First-principles data

1. Si₀.₅Ge₀.₅(100)(2×1) surface with one hydrogen atom bonded to each end of every dimer, O atom (in OH; bonded to H, and to Si of the surface; one of 2 alike) of reacted H2O2 (split into 2 × OH (on Si)), adsorbate coverage of 0.82 per nm²: r²SCAN on r²SCAN+rVV10 geometries (remark: one random arrangement of the alloy; other products may be lower) Bader charge of O (ground state) -1.49 e, Bader charge of O (with the core hole, counting its charge) -0.88 e, adsorbate's gain of Bader electrons with the core hole (which overstates the charge transfer) 0.24, range of the initial-state O 1s shifts over the like atoms (highest less lowest) 0.07 eV
2. bare Mo(110), reaction BuNH2 → C4H10N* + H* (by N-H scission; BuNH2 = butylamine), 1.12 nm² cell: r²SCAN+rVV10 Bader charge of the reacting N atom at the transition state -1.14 e, Bader charge of the reacting H atom at the transition state 0.04 e
3. uncovered (0001) face of ruthenium, C atom (in CH3; bonded to 3 H, and to 3 Ru of the surface) of reacted SiMe3(OEt) (split into C4H11OSi (on Ru) and CH3 (on Ru)), adsorbate coverage of 0.99 per nm²: r²SCAN ΔSCF on r²SCAN+rVV10 geometries (remark: its lab check passed, but had no case like this; other products may be lower) core-level C 1s binding energy (from the Fermi level, calibrated to one measured line) 284.07 eV
4. a-InZnO (In:Zn = 1:3), In atom (bonded to 6 O; 3.91 Å from the defect) at an O vacancy (charge +2; the missing O was bonded to 1 In and 4 Zn; nearest metals Zn at 2.0 Å, Zn at 2.0 Å, In at 2.3 Å, Zn at 2.8 Å and Zn at 2.9 Å): r2SCAN meta-GGA (remark: not checked against measurements; a learned potential made the glass; without the cell's charged background, about 0.2 eV higher per unit of positive charge; with the core hole its sign may differ) initial-state In 1s binding-energy shift (relative to its element's mean in the defect-free film) -0.04 eV, initial-state In 1s binding-energy shift (relative to the same atom without the defect) 0.03 eV
5. gas-phase dissociation GaMe3(OMe2) → GaMe3 + Me2O: B2GP-PLYP-D3(BJ)//ωB97X-D3(BJ) (remark: not checked against measurements) bond dissociation energy at 0 K 0.57 eV
6. atomic O adsorbed on bare rutile GeO2(110), coverage 0.93 per nm²: rev-vdW-DF2//r²SCAN+rVV10 (remark: not checked against measurements; depends on the slab's thickness) adsorption energy (negative if bound) -2.14 eV, adsorption energy (against half a free O2 molecule) 0.94 eV
7. clean Cu(110) surface after uptake of 1.4 O atoms/nm², A = 0.72 nm² per surface cell: r²SCAN+rVV10 mean Bader charge before the modification (surface Cu bonded to 1 O of the added atoms) -0.01 e, mean Bader charge after the modification (surface Cu bonded to 1 O of the added atoms) 0.28 e, mean length of the intact back bonds to Cu before the modification (surface Cu bonded to 1 O of the added atoms) 2.490 Å, mean length of the intact back bonds to Cu after the modification (surface Cu bonded to 1 O of the added atoms) 2.535 Å
8. amorphous indium gallium zinc oxide with an atomic ratio of In:Ga:Zn = 2:1:2, Ga atom (bonded to 4 O; 3.14 Å from the defect) at an O vacancy (charge +2; the missing O was bonded to 2 In and 1 Zn; nearest metals In at 2.3 Å, In at 2.4 Å, Zn at 2.8 Å, In at 2.8 Å and In at 3.1 Å): LAK on r²SCAN geometries (remark: such values missed their lab check; a learned potential made the glass) quadrupole coupling C_Q of ⁷¹Ga -9.8 MHz